First-principles data

- monoclinic AgY4Te (P21/m, No. 11): r2SCAN+rVV10 (remark: the magnetic order is undecided) max. atomic moment 0.23 μB, saturation magnetisation μ_0M_s 0.01 T, magnitude of the spin polarisation P at the Fermi energy 16 %, energy gain of the FM state over the most stable alternative spin configuration 0.0 meV per magnetic atom